Simulation summary

An In atom (neighbours O at 2.04, 2.07, 2.09, 2.11 and 2.34 Å; nearest metal Zn at 3.04 Å; 3.65 Å from the defect) at an O vacancy holding one H (charge 0; as H on metal; the missing O was bonded to 1 In and 2 Ga; nearest metals Ga at 1.8 Å, Ga at 2.2 Å, In at 2.4 Å, In at 3.2 Å and In at 3.7 Å) in InGaZnO₄ (amorphous, quench rate = 3 K/ps) was studied in HSE06 on r²SCAN geometries (remark: not checked against measurements; a learned potential made the glass; it may ionize in a larger cell; this method's Ga and In couplings were 30 to 70% too small in two measured radicals; the isotropic part lacks core polarization; this form is never the stable one in HSE06), where its ¹¹⁵In Fermi contact hyperfine coupling equals 189 MHz, its smallest-magnitude principal value of the ¹¹⁵In hyperfine tensor equals 186 MHz, its ¹¹⁵In hyperfine interaction along the principal axis of second-strongest coupling equals 188 MHz and its ¹¹⁵In hyperfine coupling tensor principal component (largest in magnitude) equals 193 MHz.
An In atom (neighbours O at 2.02, 2.08, 2.20 and 2.24 Å; H at 2.28 Å; nearest metal In at 3.03 Å; 2.13 Å from the defect) at an O vacancy holding one H (charge 0; as H on metal; the missing O was bonded to 3 In and 1 Zn; nearest metals In at 2.0 Å, In at 2.1 Å, In at 2.4 Å, Zn at 2.5 Å and Zn at 3.5 Å) in amorphous In-Ga-Zn oxide (In:Ga:Zn = 2:1:1) was studied in LAK on r²SCAN geometries (remark: not checked against measurements; a learned potential made the glass; it may ionize in a larger cell; the isotropic part lacks core polarization; this form is never the stable one in HSE06), where its ¹¹⁵In Fermi contact hyperfine coupling equals 968 MHz, its smallest-magnitude principal value of the ¹¹⁵In hyperfine tensor equals 923 MHz, its ¹¹⁵In hyperfine interaction along the principal axis of second-strongest coupling equals 931 MHz and its ¹¹⁵In hyperfine coupling tensor principal component (largest in magnitude) equals 1050 MHz.
An In atom (neighbours O at 2.08, 2.12, 2.22, 2.26 and 2.34 Å; nearest metal Ga at 2.98 Å; 3.16 Å from the defect) at an O vacancy holding one H (charge 0; as H on metal; the missing O was bonded to 2 In and 1 Ga; nearest metals Ga at 2.0 Å, In at 2.1 Å, In at 2.2 Å, In at 3.2 Å and Zn at 3.3 Å) in amorphous In-Ga-Zn-O (In:Ga:Zn = 1:2:1) was studied in HSE06 on r²SCAN geometries (remark: not checked against measurements; a learned potential made the glass; it may ionize in a larger cell; this method's Ga and In couplings were 30 to 70% too small in two measured radicals; the isotropic part lacks core polarization; this form is never the stable one in HSE06), where its ¹¹⁵In Fermi contact hyperfine coupling equals 1126 MHz, its smallest-magnitude principal value of the ¹¹⁵In hyperfine tensor equals 1104 MHz, its ¹¹⁵In hyperfine interaction along the principal axis of second-strongest coupling equals 1105 MHz and its ¹¹⁵In hyperfine coupling tensor principal component (largest in magnitude) equals 1169 MHz.
An In atom (neighbours O at 2.12, 2.14, 2.20, 2.20, 2.21 and 2.25 Å; nearest metal In at 3.19 Å; 5.07 Å from the defect) at an O vacancy with one H 4.2 Å away (charge 0; as H on metal; the missing O was bonded to 2 In and 1 Ga; the metals nearest to the vacant site are Ga at 1.9 Å, Zn at 1.9 Å, Zn at 2.3 Å, In at 3.1 Å and Ga at 3.8 Å) in amorphous In-Ga-Zn oxide (In:Ga:Zn = 1:3:2) was studied in HSE06 on r²SCAN geometries (remark: not checked against measurements; a learned potential made the glass; this method's Ga and In couplings were 30 to 70% too small in two measured radicals; the isotropic part lacks core polarization; this form is never the stable one in HSE06), where its ¹¹⁵In Fermi contact hyperfine coupling equals 77.8 MHz, its smallest-magnitude principal value of the ¹¹⁵In hyperfine tensor equals 75.2 MHz, its ¹¹⁵In hyperfine interaction along the principal axis of second-strongest coupling equals 75.4 MHz and its ¹¹⁵In hyperfine coupling tensor principal component (largest in magnitude) equals 82.7 MHz.
Within LAK on r²SCAN geometries, an In atom (neighbours O at 2.05, 2.16, 2.19, 2.21, 2.36 and 2.60 Å; nearest metal Zn at 3.18 Å; 4.51 Å from the defect) at an O vacancy with one H 3.1 Å away (charge 0; as H on metal; the missing O was bonded to 2 In and 2 Ga; the metals nearest to the vacant site are Zn at 2.2 Å, In at 2.2 Å, In at 2.3 Å, In at 2.5 Å and Ga at 3.6 Å) in amorphous In-Ga-Zn-O (In:Ga:Zn = 3:2:1) (remark: not checked against measurements; a learned potential made the glass; it may ionize in a larger cell; the isotropic part lacks core polarization; this form is never the stable one in HSE06) is found to have a ¹¹⁵In Fermi contact hyperfine coupling of 289 MHz, a smallest-magnitude principal value of the ¹¹⁵In hyperfine tensor of 287 MHz, a ¹¹⁵In hyperfine interaction along the principal axis of second-strongest coupling of 287 MHz and a ¹¹⁵In hyperfine coupling tensor principal component (largest in magnitude) of 294 MHz.
Within LAK on r²SCAN geometries, the metal with the most spin at an O vacancy holding one H (charge 0; with one electron trapped on metals) in amorphous In-Ga-Zn-O (In:Ga:Zn = 1:3:6) (remark: not checked against measurements; a learned potential made the glass; the isotropic part lacks core polarization; such forms are almost never the stable ones; most sites may ionize in a larger cell) is found to have an isotropic hyperfine coupling constant of ¹¹⁵In, mean over 4 sites where the atom is In of 5531 MHz, a minimum ¹¹⁵In a_iso across the 4 sites where that metal is indium of 4256 MHz, a highest ¹¹⁵In Fermi contact hyperfine coupling over 4 sites where the metal in question is In of 6799 MHz, a 1σ scatter of the ¹¹⁵In Fermi contact term A_iso across 4 sites where that is In of 1137 MHz, an isotropic ⁶⁷Zn hyperfine coupling, mean over 8 sites where that is Zn of 339 MHz and a minimum isotropic hyperfine coupling constant of ⁶⁷Zn over 8 sites where that is Zn of 246 MHz.
Within HSE06 on r²SCAN geometries, an In atom (neighbours O at 2.11, 2.18, 2.21, 2.21, 2.22 and 2.53 Å; nearest metal Zn at 2.91 Å; 3.64 Å from the defect) at an O vacancy with one H 3.6 Å away (charge 0; as H on metal; the missing O was bonded to 2 In and 2 Zn; the metals nearest to the vacant site are In at 1.9 Å, In at 2.2 Å, Zn at 2.3 Å, Zn at 2.5 Å and In at 3.5 Å) in amorphous In-Ga-Zn oxide (In:Ga:Zn = 1:1:4) (remark: not checked against measurements; a learned potential made the glass; it may ionize in a larger cell; this method's Ga and In couplings were 30 to 70% too small in two measured radicals; the isotropic part lacks core polarization; this form is never the stable one in HSE06) is found to have a ¹¹⁵In Fermi contact hyperfine coupling of 39.2 MHz, a smallest-magnitude principal value of the ¹¹⁵In hyperfine tensor of 37.9 MHz, a ¹¹⁵In hyperfine interaction along the principal axis of second-strongest coupling of 38.2 MHz and a ¹¹⁵In hyperfine coupling tensor principal component (largest in magnitude) of 41.5 MHz.